| formula | space group | method | result |
|---|---|---|---|
| SnMoO4 | I41/a | r²SCAN with independent particles and HSE06's gap, at 589 nm | birefringence Δn at 589 nm for a photon energy below the direct gap 0.418; refractive index at 589 nm (for photon energies below the direct gap) 2.84 |
| triclinic Mg2Zn5Al2O14H14Br4Cl2F4 | No. 2 | r²SCAN+rVV10 with independent particles and HSE06's gap, at 589 nm | birefringence Δn at 589 nm for a photon energy below the direct gap 0.845 |
| LuNbO3 | Amm2 | r²SCAN with independent particles and HSE06's gap, at 589 nm | birefringence Δn at 589 nm for a photon energy below the direct gap 1.161; refractive index at 589 nm (for photon energies below the direct gap) 2.91 |
| monoclinic CaZr2O5 | No. 14 | r²SCAN with independent particles and HSE06's gap, at 589 nm | birefringence Δn at 589 nm for a photon energy below the direct gap 0.034; refractive index at 589 nm (for photon energies below the direct gap) 2.15 |
| rock-salt RbH | Fm-3m | r²SCAN with independent particles and HSE06's gap, at 589 nm | birefringence Δn at 589 nm for a photon energy below the direct gap 0.000; refractive index at 589 nm (for photon energies below the direct gap) 1.65 |
| Y4Si3H4Br4F10 | P-1 | r²SCAN with independent particles and HSE06's gap, at 589 nm | birefringence Δn at 589 nm for a photon energy below the direct gap 0.362; refractive index at 589 nm (for photon energies below the direct gap) 1.88 |
| triclinic Pb4La2O7 | No. 2 | r²SCAN with independent particles and HSE06's gap, at 589 nm | birefringence Δn at 589 nm for a photon energy below the direct gap 0.058; refractive index at 589 nm (for photon energies below the direct gap) 2.29 |
| monoclinic Ga2Ti6O13 | No. 12 | r²SCAN with independent particles and HSE06's gap, at 589 nm | birefringence Δn at 589 nm for a photon energy below the direct gap 0.055; refractive index at 589 nm (for photon energies below the direct gap) 2.44 |
| orthorhombic K2MgTe2 | No. 72 | r²SCAN+rVV10 with independent particles and HSE06's gap, at 589 nm | birefringence Δn at 589 nm for a photon energy below the direct gap 0.048; refractive index at 589 nm (for photon energies below the direct gap) 2.20 |
| Hg2Mo2O7 | P-1 | r²SCAN with independent particles and HSE06's gap, at 589 nm | birefringence Δn at 589 nm for a photon energy below the direct gap 0.461; refractive index at 589 nm (for photon energies below the direct gap) 2.53 |
| tetragonal Ba4SrSn5O15 | No. 123 | r²SCAN+rVV10 with independent particles and HSE06's gap, at 589 nm | birefringence Δn at 589 nm for a photon energy below the direct gap 0.000; refractive index at 589 nm (for photon energies below the direct gap) 2.03 |
| orthorhombic TlYSiO4 | No. 62 | r²SCAN with independent particles and HSE06's gap, at 589 nm | birefringence Δn at 589 nm for a photon energy below the direct gap 0.022; refractive index at 589 nm (for photon energies below the direct gap) 2.10 |